Calculated properties

We ran r2SCAN with HSE06's shift on amorphous silicon aluminum zirconium sodium oxide (Si0.55Al0.17Zr0.16Na0.12O1.735) (remark: a learned potential made the glass) and found that its theoretical Tauc gap is 5.96 eV and its n(633 nm) is 1.620.
When amorphous Hf85Si15 oxynitride with 42% N is calculated with r2SCAN meta-GGA (remark: a learned potential made the glass), the static dielectric constant is 21.0.
We ran r2SCAN with HSE06's shift on amorphous C46H37Si17 at 2.410 g/cm³ (remark: a learned potential made the glass; this method failed a lab check: refractive index) and found that its n(633 nm) is 2.235.
When a-Te-Sb-Si-Se (22 at.% Sb, 8 at.% Si and 7 at.% Se, balance Te) is calculated with r2SCAN with HSE06's shift (remark: a learned potential made the glass), the n(1550 nm) is 4.378.
We ran r2SCAN with HSE06's shift on a-Se-Ge-In (20 at.% Ge and 16 at.% In, balance Se) (remark: a learned potential made the glass; this method failed a lab check: Tauc gap, between like materials) and found that its theoretical Tauc gap is 1.51 eV.
When a-SiAlON (27.4 at.% Si, 14.1 at.% Al, 23.4 at.% O and 35.1 at.% N) is calculated with r2SCAN+rVV10 (remark: a learned potential made the glass), the material density is 2.987 g/cc, the E is 198 GPa, the average cation CN is 4.10, the bond length averaged over all bonds is 1.759 angstrom and the formation energy E_f is -1.84 eV atom⁻¹.
When amorphous Hf54Ta25Al14Si7 oxide is calculated with r2SCAN with HSE06's shift (remark: a learned potential made the glass), the theoretical Tauc gap is 5.07 eV and the n(633 nm) is 2.018.
We ran r2SCAN+D3 on a-Se-As-Ga-Ge (24 at.% As, 6 at.% Ga and 6 at.% Ge, balance Se) (remark: a learned potential made the glass) and found that its energy of formation is -0.142 eV atom⁻¹.
When amorphous Hf37Zr37Ta26 oxide is calculated with r2SCAN with HSE06's shift (remark: a learned potential made the glass), the theoretical Tauc gap is 4.95 eV and the n(633 nm) is 2.147.
We ran r2SCAN+rVV10 on amorphous Ga20S44Se36 (remark: a learned potential made the glass) and found that its material density is 3.520 g/cc, its E is 19.0 GPa, its CN_avg is 2.55, its bond length averaged over all bonds is 2.298 angstrom and its formation energy E_f is -0.248 eV atom⁻¹.
When amorphous Ge-doped TeO2 (12 cation % Ge) is calculated with r2SCAN meta-GGA (remark: a learned potential made the glass), the static dielectric constant is 21.2.
We ran r2SCAN meta-GGA on amorphous aluminum magnesium silicon oxide (Al0.68Mg0.22Si0.1O1.44) (remark: a learned potential made the glass) and found that its static dielectric constant is 8.32.
When amorphous Ti51Si35Ta14 oxide is calculated with r2SCAN+rVV10 (remark: a learned potential made the glass), the material density is 3.733 g/cc, the E is 78.7 GPa, the average cation CN is 4.77, the bond length averaged over all bonds is 1.816 angstrom and the formation energy E_f is -3.12 eV atom⁻¹.
When amorphous Ge44Sb22Se34 is calculated with r2SCAN with HSE06's shift (remark: a learned potential made the glass; this method failed a lab check: Tauc gap, between like materials), the theoretical Tauc gap is 0.340 eV.
When a-S-Te-Ge (34 at.% Te and 30 at.% Ge, balance S) is calculated with r2SCAN+rVV10 (remark: a learned potential made the glass), the material density is 4.113 g/cc, the E is 19.5 GPa, the CN_avg is 2.64, the bond length averaged over all bonds is 2.430 angstrom and the formation energy E_f is -0.125 eV atom⁻¹.
We ran r2SCAN with HSE06's shift on amorphous As33Se67 (remark: a learned potential made the glass) and found that its n(1550 nm) is 2.791.
When amorphous aluminum silicon yttrium oxide (Al0.4Si0.3Y0.3O1.65) is calculated with r2SCAN meta-GGA (remark: a learned potential made the glass), the static dielectric constant is 9.35.
We ran r2SCAN meta-GGA on amorphous Ge14As7S56Te23 (remark: a learned potential made the glass) and found that its static dielectric constant is 10.9.
When amorphous Y67La33 oxide is calculated with r2SCAN with HSE06's shift (remark: a learned potential made the glass), the theoretical Tauc gap is 5.03 eV and the n(633 nm) is 2.016.
When amorphous Si-doped HfO2 (21 cation % Si) is calculated with r2SCAN+rVV10 (remark: a learned potential made the glass), the material density is 7.963 g/cc, the E is 132 GPa, the average cation CN is 5.85, the bond length averaged over all bonds is 2.033 angstrom and the formation energy E_f is -3.56 eV atom⁻¹.
We ran r2SCAN with HSE06's shift on a-SiBON (28.3 at.% Si, 7.5 at.% B, 57.2 at.% O and 7.1 at.% N) (remark: a learned potential made the glass) and found that its theoretical Tauc gap is 6.17 eV and its n(633 nm) is 1.513.
When a-SiBON (26.7 at.% Si, 14.4 at.% B, 26.5 at.% O and 32.4 at.% N) is calculated with r2SCAN with HSE06's shift (remark: a learned potential made the glass), the theoretical Tauc gap is 5.13 eV and the n(633 nm) is 1.751.
When a-Te-Ge-In (18 at.% Ge and 16 at.% In, balance Te) is calculated with r2SCAN with HSE06's shift (remark: a learned potential made the glass), the n(1550 nm) is 4.217.
When a-HfZrSiON (20 at.% Hf, 9.1 at.% Zr, 7.3 at.% Si, 45.9 at.% O and 17.8 at.% N) is calculated with r2SCAN+rVV10 (remark: a learned potential made the glass), the material density is 7.392 g/cc, the E is 136 GPa, the average cation CN is 5.69, the bond length averaged over all bonds is 2.071 angstrom and the formation energy E_f is -2.95 eV atom⁻¹.